Computed values

## ZrTaNbMoS₈ (No. 6), 2/2 superlattice
DFT (LDA) results
net spin moment: 0.00 μB per atom

## intermetallic Fe₄PtNi (No. 191)
r2SCAN-L results
net spin moment: 1.57 μB per atom

## intermetallic Hf₄MnFe₃ (No. 123)
DFT-PBEsol results
net spin moment: 0.04 μB per atom

## intermetallic MnRhZn₂ (No. 123)
DFT (r2SCAN) results
net spin moment: 1.06 μB per atom

## intermetallic VFe₂Pt₂ (No. 12)
DFT (r2SCAN) results
remark: doubtful
net spin moment: 0.90 μB per atom

## ordered TiFeNiGa₀.₅Al₀.₅ (No. 115)
DFT-PBEsol results
net spin moment: 0.14 μB per atom

## Sc4Co3Ga (P4/mmm)
LDA (VWN) results
net spin moment: 0.00 μB per atom

## LuScMn₂Ru₂Si₄ (No. 21)
vdW-DF2 results
net spin moment: 0.54 μB per atom